Computed values

| formula | observed | method | remark | result |
|---|---|---|---|---|
| tetragonal dimolybdenum nitride (001) grown on cubic calcium selenide (100) | - | r2SCAN+rVV10 | this method failed a lab check: work of separation | work of separation W_sep 1.10 J/m2 |
| cubic ZrW2 (111) grown on monoclinic tantalum pentoxide (100) | - | r2SCAN+rVV10 | this method failed a lab check: work of separation | work of separation W_sep 2.86 J/m2 |
| orthorhombic scandium monosilicide (010) grown on rhombohedral gallium oxide (10-11) | - | r2SCAN+rVV10 | this method failed a lab check: work of separation | work of separation W_sep 2.21 J/m2 |
| P41212 TeO2(110) on R-3m Sb2Te3(0001) | - | r2SCAN+rVV10 | - | work of separation W_sep 0.19 J/m2; d_min (film–substrate) 3.22 Å; interface dipole barrier -0.02 eV |
| Ag(001) on ZrO2(111) (baddeleyite structure) | Ag on ZrO2: work of adhesion = 0.43 J/m² (liquid metal) | r2SCAN+rVV10 | this method failed a lab check: a work of adhesion's change between two substrates | work of separation W_sep 0.71 J/m2; work of adhesion W_ad (at most 2γ_metal) 0.71 J/m2; contact angle θ 117 ° |
| cubic LaMg3 (100) grown on cubic scandium monosulfide (100) | - | r2SCAN+rVV10 | - | work of separation W_sep 1.33 J/m2; d_min (film–substrate) 2.71 Å; ΔΦ (film relative to the substrate) 0.41 eV |
| Pnma TiSi(001) on Pnma BaCO3(001) | - | r2SCAN+rVV10 | this method failed a lab check: work of separation | work of separation W_sep 0.94 J/m2 |
| Immm RbO(001) on Pbca PdSe2(001) | - | r2SCAN+rVV10 | - | work of separation W_sep 0.53 J/m2; d_min (film–substrate) 3.46 Å; interface dipole barrier -3.37 eV |
| orthorhombic niobium monoboride (010) grown on orthorhombic RuGa2 (111) | - | r2SCAN+rVV10 | this method failed a lab check: work of separation | work of separation W_sep 3.83 J/m2 |
| Pm-3m Sr3SnO(100) on Cmc21 WP2(010) | - | r2SCAN+rVV10 | - | work of separation W_sep 1.84 J/m2; d_min (film–substrate) 2.89 Å; ΔΦ (film relative to the substrate) -2.10 eV |
| film of cadmium (0001) on TaN-terminated ε-TaN-type tantalum nitride (0001) | - | r2SCAN+rVV10 | - | work of separation W_sep 1.25 J/m2; work of adhesion W_ad (at most 2γ_metal) 0.92 J/m2; contact angle θ 0 °; separation between the metal and substrate slabs 2.56 Å |
| Cmce P(010) on P42/mnm MgTa2O6(101) | - | r2SCAN+rVV10 | - | work of separation W_sep 0.29 J/m2; d_min (film–substrate) 2.83 Å; interface dipole barrier -0.28 eV |
| P63/mmc Zr(0001) on Pnma LaGaO3(110) | - | r2SCAN+rVV10 | this method failed a lab check: work of separation | work of separation W_sep 2.99 J/m2 |
| rhombohedral barium orthovanadate (0001) grown on trigonal calcium iodide (0001) | - | r2SCAN+rVV10 | - | work of separation W_sep 0.19 J/m2; d_min (film–substrate) 3.67 Å; interface dipole barrier -0.10 eV |
| Pd(001) on ZrSiO4(100) (zircon structure) | - | r2SCAN+rVV10 | this method failed a lab check: a work of adhesion's change between two substrates | work of separation W_sep 1.06 J/m2; work of adhesion W_ad (at most 2γ_metal) 1.06 J/m2; contact angle θ 120 ° |
| film of cadmium (0001) on corundum-type alumina (0001) | - | r2SCAN+rVV10 | this method failed a lab check: a work of adhesion's change between two substrates | work of separation W_sep 0.81 J/m2; work of adhesion W_ad (at most 2γ_metal) 0.81 J/m2 |
| tetragonal magnesium fluoride (100) grown on tetragonal praseodymium oxychloride (001) | - | r2SCAN+rVV10 | - | work of separation W_sep 0.30 J/m2; d_min (film–substrate) 2.50 Å; interface dipole barrier 0.23 eV |
| hexagonal molybdenum phosphide (10-10) grown on rhombohedral nickel subsulfide (10-11) | - | r2SCAN+rVV10 | - | work of separation W_sep 1.61 J/m2; d_min (film–substrate) 2.13 Å; ΔΦ (film relative to the substrate) 0.71 eV |
| film of gallium (010) on titanium monosilicide (001) | - | r2SCAN+rVV10 | - | work of separation W_sep 2.17 J/m2; work of adhesion W_ad (at most 2γ_metal) 2.17 J/m2; separation between the metal and substrate slabs 1.65 Å |
| film of niobium (110) on ditantalum silicide (101) | - | r2SCAN+rVV10 | - | work of separation W_sep 4.50 J/m2; work of adhesion W_ad (at most 2γ_metal) 4.50 J/m2; contact angle θ 36 °; separation between the metal and substrate slabs 1.90 Å |
| cubic LaMg (100) grown on cubic hafnium nitride (100) | - | r2SCAN+rVV10 | - | work of separation W_sep 1.69 J/m2; d_min (film–substrate) 2.24 Å; ΔΦ (film relative to the substrate) 1.40 eV |
| rhombohedral aluminum fluoride (01-12) grown on rhombohedral gallium fluoride (01-12) | - | r2SCAN+rVV10 | - | work of separation W_sep 2.10 J/m2; d_min (film–substrate) 1.80 Å; interface dipole barrier 0.38 eV |
| orthorhombic Sr2PdO3 (001) grown on tetragonal rubidium azide (112) | - | r2SCAN+rVV10 | - | work of separation W_sep 0.50 J/m2; d_min (film–substrate) 2.73 Å; interface dipole barrier 0.08 eV |
| orthorhombic Zr3AlN (010) grown on orthorhombic titanium monosilicide (001) | - | r2SCAN+rVV10 | - | work of separation W_sep 3.02 J/m2; d_min (film–substrate) 2.55 Å; ΔΦ (film relative to the substrate) 0.04 eV |
| film of nickel monoaluminide (110) on polar orthorhombic hafnia-type hafnium oxide (210) | - | r2SCAN+rVV10 | this method failed a lab check: a work of adhesion's change between two substrates | work of separation W_sep 1.20 J/m2; work of adhesion W_ad (at most 2γ_metal) 1.20 J/m2; contact angle θ 114 ° |
| trigonal BaMg2Sb2 (0001) grown on tetragonal BaZrN2 (001) | - | r2SCAN+rVV10 | - | work of separation W_sep 1.16 J/m2; d_min (film–substrate) 2.03 Å; interface dipole barrier 2.71 eV |
| R-3m B13C2(0001) on P63/mmc MgMoN2(0001) | - | r2SCAN+rVV10 | this method failed a lab check: work of separation | work of separation W_sep 3.70 J/m2 |
| P-3m1 CaZn2As2(10-11) on Pa-3 PtP2(100) | - | r2SCAN+rVV10 | - | work of separation W_sep 0.93 J/m2; d_min (film–substrate) 2.30 Å; interface dipole barrier -1.55 eV |
| P-4m2 InGaP2(100) [zincblende (110)] on Fm-3m PbSe(100) | - | r2SCAN+rVV10 | - | work of separation W_sep 0.49 J/m2; d_min (film–substrate) 2.71 Å; interface dipole barrier 0.53 eV |
| monoclinic neodymium niobate (22-1) grown on trigonal lanthanum oxide (0001) | - | r2SCAN+rVV10 | - | work of separation W_sep 1.77 J/m2; d_min (film–substrate) 2.17 Å; interface dipole barrier 0.91 eV |
| P21/m HfS3(001) on P-3m1 ThCu2P2(0001) | - | r2SCAN+rVV10 | - | work of separation W_sep 0.61 J/m2; d_min (film–substrate) 2.37 Å; interface dipole barrier 0.73 eV |
| tetragonal magnesium germanium arsenide (100) grown on hexagonal calcium monophosphide (10-10) | - | r2SCAN+rVV10 | - | work of separation W_sep 1.40 J/m2; d_min (film–substrate) 2.35 Å; interface dipole barrier 1.07 eV |